When Ti2PdCu2Zn2 (R-3m) is calculated with r²SCAN, the bulk modulus B0 is 140 GPa. When Cd2Cu2Ba2S5 (C2/m) is calculated with GGA-PBEsol, the bulk modulus B0 is 48 GPa. When Sc4Y4As4Bi3Sb (R3m) is calculated with GGA-PBEsol, the bulk modulus B0 is 74 GPa. When TaCa6O8 (Fm-3m) is calculated with HSE, the bulk modulus B0 is 108 GPa. We ran GGA-PBEsol on In2Ga4PAs5 (P3m1) and found that its bulk modulus B0 is 64 GPa. When Mn2Ca2P2N (C2/m) is calculated with r²SCAN, the bulk modulus B0 is 100 GPa. When In3Au2 (P63/mmc) is calculated with GGA-PBEsol, the bulk modulus B0 is 80 GPa. When MnNi3Te3Se (R3m) is calculated with MACE-MPA-0 (machine-learned potential), the bulk modulus B0 is 40 GPa. We ran PET-OMAD-S (machine-learned potential) on Ga5Sb2AsSe3 (Pmm2) and found that its bulk modulus B0 is 34 GPa. When Y4BSeS2 (Cmmm) is calculated with r²SCAN, the bulk modulus B0 is 88 GPa. We ran PET-OMat-S (machine-learned potential) on Ir4Zn5 (I4/mmm) and found that its bulk modulus B0 is 179 GPa. When MnZrHfSi2 (C2/m) is calculated with GGA-PBEsol, the bulk modulus B0 is 171 GPa. We ran PET-OMat-S (machine-learned potential) on FeCa3O (Pm-3m) and found that its bulk modulus B0 is 40 GPa. We ran SevenNet-l3i5 (machine-learned potential) on Ni3CoRh12 (P4/mmm) and found that its bulk modulus B0 is 262 GPa. We ran GGA-PBEsol on PdTa5 (P4/mmm) and found that its bulk modulus B0 is 214 GPa. We ran GGA-PBEsol on AlCuSSe (Cc) and found that its bulk modulus B0 is 82 GPa. We ran PET-OMAD-S (machine-learned potential) on Au4YLa3Ge4 (C2/m) and found that its bulk modulus B0 is 86 GPa. We ran PET-OMAD-S (machine-learned potential) on ZnPtZr (P-62m) and found that its bulk modulus B0 is 152 GPa. We ran MACE-MPA-0 (machine-learned potential) on GaRh2CaGe (I4mm) and found that its bulk modulus B0 is 79 GPa. We ran GGA-PBEsol on Ni2IrSb6 (P-31m) and found that its bulk modulus B0 is 110 GPa. When Ni5CoMnFe5 (Cm) is calculated with PET-OMat-S (machine-learned potential), the bulk modulus B0 is 120 GPa. We ran GGA-PBEsol on CsRbPdH4 (I-4m2) and found that its bulk modulus B0 is 13 GPa. When YPd3Au4 (I4/mmm) is calculated with GGA-PBEsol, the bulk modulus B0 is 157 GPa. We ran r²SCAN on CuZnPt7 (P312) and found that its bulk modulus B0 is 244 GPa. When Ti6ZrGe4 (R-3m) is calculated with GGA-PBEsol, the bulk modulus B0 is 137 GPa. When In4ZnCa (Cmcm) is calculated with GGA-PBEsol, the bulk modulus B0 is 47 GPa. We ran vdW-DF3-opt2 on half-Heusler TiPtGe (F-43m) and found that its bulk modulus B0 is 160 GPa. When Ba2HgAsBi (Cmc21) is calculated with SevenNet-l3i5+D3(BJ) (machine-learned potential), the bulk modulus B0 is 34 GPa. We ran GGA-PBEsol on NiPd2CoFe2Mn2 (Fmmm) and found that its bulk modulus B0 is 154 GPa. When Ni2TiHf3Si4 (Amm2) is calculated with GGA-PBEsol, the bulk modulus B0 is 171 GPa. We ran SevenNet-0 (machine-learned potential) on LiCuAg3Zn4 (Imm2) and found that its bulk modulus B0 is 78 GPa. When Al4GaP4As (Cm) is calculated with PET-OMat-S (machine-learned potential), the bulk modulus B0 is 78 GPa.